DFT results

According to r²SCAN, the (11-20) Ni3Ru2Al6 surface (space group P-3m1) (ISPIN = 1) has a work function of 4.78 eV.

At the r2SCAN+rVV10 level, the (11-20) W5N6 surface (space group P63/mcm) shows a work function of 5.19 eV.

At the r²SCAN level, the (010) surface of VRu6Ir2 (space group Cmcm) shows a work function of 4.79 eV.

At the r²SCAN level, the (001) YNi3Ge3 surface (space group P4/nmm) (ISPIN = 1) shows a work function of 4.74 eV.

According to r²SCAN, the (11-22) Y5Ge3C surface (space group P63/mcm) has a work function of 3.45 eV.

According to r²SCAN, the (001) surface of RhTi2Te4 (space group C2/m) has a work function of 4.82 eV.

According to r²SCAN, the (100) Cu2Au2O3 surface (space group I41/amd) has a work function of 5.45 eV.

According to r²SCAN, the (010) NbV5C3 surface (space group C2/m) has a work function of 3.45 eV.